DFT results

* amorphous ternary oxide containing indium and zinc in a mole ratio of 2 to 1, In atom (bonded to 6 O; 3.47 Å from the defect) at interstitial H (charge -1; as H on metal; nearest metals Zn at 1.6 Å, Zn at 1.7 Å, In at 3.0 Å, Zn at 3.3 Å and In at 3.4 Å): r2SCAN (remark: such values missed their lab check, which had only other elements; a learned potential made the glass; usually not the lowest form at this charge) ¹¹⁵In nuclear quadrupole coupling constant (C_Q) -215 MHz, quadrupolar asymmetry parameter η<sub>Q</sub> 0.22
* gas-phase dissociative ionization e⁻ + Al(OiPr) → Al + OiPr⁺ (rearranged) + 2 e⁻: CCSD(T)//ωB97X-D3(BJ) (remark: not checked against measurements) thermodynamic energy threshold E<sub>thr</sub> at 0 K 10.82 eV
* the gas-phase dissociation CF3SH → CF3 + SH, parent molecule: trifluoromethanethiol: CCSD(T)//ωB97X-D3(BJ) (remark: not checked against measurements) BDE at 0 K 3.28 eV
* single Ru adatom at an A step (with a square microfacet), with Zn in every third site of its edge, of Ru(0001): RPBE (remark: the same calculation in r2SCAN+rVV10 missed its lab check on metal adatoms; the adatom is metastable, as it's lower once it enters or rearranges the surface; the added element's arrangement is assumed) adsorption energy at the base of the step, with respect to an isolated atom (negative means binding) -5.713 eV
* hydroxylated α-cristobalite SiO<sub>2</sub>(101) (single silanols, 4.9 OH/nm²), C atom (in C7H11Ru; bonded to 2 H, C and Ru; one of 2 alike) of the adsorbed product of the step O-H* + Ru(EtCp)(dmpd) → O-Ru(dmpd)* + EtCpH (dmpd = 2,4-dimethylpentadienyl), adsorbate coverage of 0.61 per nm²: r²SCAN+rVV10 (remark: the product may have lower forms) distance from C to its nearest bonded H neighbour 1.08 Å, largest bond length d(C–H) 1.09 Å, C–C bond length 1.43 Å, bond distance R(C–Ru) 2.10 Å, height relative to the topmost heavy atom of the surface before adsorption 2.3 Å
* amorphous indium gallium zinc oxide with an atomic ratio of In:Ga:Zn = 1:1:4, Ga atom (bonded to 4 O; 3.91 Å from the defect) at an O vacancy (charge +2; the missing O was bonded to 1 In, 1 Ga and 1 Zn; nearest metals Ga at 1.9 Å, In at 2.1 Å, Zn at 2.3 Å, Zn at 3.2 Å and Zn at 3.3 Å): r2SCAN (remark: such values missed their lab check; a learned potential made the glass; includes a lasting rearrangement of the glass) NQCC C_Q for Ga-71 -9.7 MHz, quadrupolar asymmetry parameter η<sub>Q</sub> 0.81
* the intermediate in the aqueous cleavage of the Si-O bond of Si(CH2Cl)(OH)2-OSiH3 (a cluster model of a low-k film or a silane's monolayer) by F⁻, 3 further explicit waters, etchant at 1 mol/L, associative path; at this point: adduct: ωB97M-V/SMD//B3LYP-D4 Wiberg bond index (WBI) for the Si-O bond to the departing group 0.54, IAO partial charge of the central Si 1.82 e, intrinsic atomic orbital (IAO) charge of the departing oxygen -1.02 e, Wiberg bond order of the new Si–F bond 0.44
* gas-phase EI fragmentation pathway InClBr + e⁻ → InBr + Cl⁺ + 2e⁻: CCSD(T)//ωB97X-D3(BJ) (remark: not checked against measurements) thermodynamic energy threshold E<sub>thr</sub> at 0 K 14.73 eV